DFT results

Crystal  System  Theory  Remark  Result
scission of surface-bound HCOOH into surface-bound HCO and OH on Ir(100)  -  rev-vdW-DF2  this method missed its lab check  activation energy from the adsorbed reactant 0.23 eV; TS energy vs. gas-phase reactant -0.62 eV
the reaction PCH3* → CH3* + P* on Al/Cu-terminated θ-CuAl2(101)  -  r²SCAN+rVV10//rev-vdW-DF2  the same calculation in rev-vdW-DF2 missed its lab check  activation energy from the adsorbed reactant 1.28 eV
loss of one H atom from adsorbed HCOOH to the Ru(0001) surface, leaving COOH* and H*, at a CH₂CHCH₂ precoverage of 2.9 per nm²  1.02 nm² surface supercell  rev-vdW-DF2  this method missed its lab check on clean surfaces' barriers  activation energy from the adsorbed reactant 0.30 eV; reverse activation energy relative to the separately adsorbed products 1.10 eV; difference in gas-referenced transition-state energy between the covered and clean surfaces (covered − clean) 0.12 eV
loss of one H atom from adsorbed CH₃ to the surface, forming CH₂* and H*, on Si-terminated Mo₅Si₃(110)  -  optB88-vdW//rev-vdW-DF2  the same calculation in rev-vdW-DF2 missed its lab check; the barrier may be too low, as DFT didn't follow the whole path  activation energy from the adsorbed reactant 0.92 eV
reaction Ni(tmeda)Cl2* → Ni(CH3N(CH2)CH2CH2N(CH3)CH3)Cl2* + H* on Al/Ni-terminated NiAl(110) precovered with 5.5 C2H5 per nm²  1.64 nm² cell, tmeda: tetramethylethylenediamine  rev-vdW-DF2  this method missed its lab check on clean surfaces' barriers; the layer has a lower arrangement that the search missed; the search may have missed a lower arrangement of the layer; the barrier may be too low, as DFT didn't follow the whole path  activation energy from the adsorbed reactant 1.72 eV; TS energy vs. gas-phase reactant 0.74 eV; difference in gas-referenced transition-state energy between the covered and clean surfaces (covered − clean) 1.01 eV
reaction Al(Me-amd)(CH3)2* → Al(Me-amd)(CH3)* + CH3* on Al/Cu-terminated η2-CuAl(001) (axes b < c < a)  Me-amd: N,N'-dimethylacetamidinate  RPBE//rev-vdW-DF2  -  activation energy from the adsorbed reactant 0.13 eV; TS energy vs. gas-phase reactant 0.04 eV
AlBrI–I bond-breaking step AlBrI₂* → AlBrI* + I* on Al-terminated D023-ZrAl₃(110)  -  r²SCAN+rVV10//rev-vdW-DF2  the same calculation in rev-vdW-DF2 missed its lab check; the saddle is mainly another motion than the bond's breaking  activation energy from the adsorbed reactant 0.03 eV; TS energy vs. gas-phase reactant -2.63 eV
cyclo[CH₂CH₂CH₂CH₂CH₂](ads) → cyclo[CH₂CH₂CH₂CH₂CH](ads) + H(ads) on Si-terminated HfSi(210) (axis convention b < c < a)  -  rev-vdW-DF2  this method missed its lab check  activation energy from the adsorbed reactant 0.94 eV; TS energy vs. gas-phase reactant 0.35 eV
reaction Rh(EtCp)(chd)* → Rh(chd)* + (EtCp)* on Rh(111) precovered with 7.6 O per nm²  1.57 nm² cell, chd: 1,3-cyclohexadiene  optB88-vdW//rev-vdW-DF2  the same calculation in rev-vdW-DF2 missed its lab check on clean surfaces' barriers; the layer rearranges into a lower form than its reference; includes a transfer of charge that depends on the cell, and is probably overstated; the layer has a lower arrangement that the search missed; counts from the reactant's rearranged layer; the top may be too high, as its layer is in a higher form than the reactant's; the search may have missed a lower arrangement of the layer; DFT didn't follow the whole path  activation energy from the adsorbed reactant 1.18 eV
the reaction Hf(NH2)I4* → HfI4* + NH2* on Hf/N-terminated HfN(100)  -  r²SCAN+rVV10//rev-vdW-DF2  the same calculation in rev-vdW-DF2 missed its lab check  activation energy from the adsorbed reactant 1.08 eV
SiF₂N(CH₃)₂* dissociation to SiFN(CH₃)₂* and F* on C54-phase TiSi₂(131) with mixed Si/Ti termination (indexed with a < b < c)  -  r²SCAN+rVV10//rev-vdW-DF2  the same calculation in rev-vdW-DF2 missed its lab check  activation energy from the adsorbed reactant 0.12 eV
reaction Ru(tmm)(CO)3* → Ru(CH2C(CH)CH2)(CO)3* + H* on Al-terminated RuAl(100) precovered with 22.3 Ru per nm²  1.61 nm² cell, tmm: trimethylenemethane  r²SCAN+rVV10//rev-vdW-DF2  the same calculation in rev-vdW-DF2 missed its lab check on clean surfaces' barriers; an adsorbed state may be short-lived; it may split as it lands; the program warned about an electronic state; the search may have missed a lower arrangement of the layer  activation energy from the adsorbed reactant 0.42 eV